According to PBEsol on HSE06 geometries, the H-Fe pair (H_i–Fe_i) in diamond cubic silicon (charge +2, spin 3/2, about Cs symmetry, nucleus: Si with 4 Si at 2.34 to 2.36 Å, 4.54 Å from the atom with the most spin) has a net spin on the atom (in its Voronoi cell) of 0.016 electrons.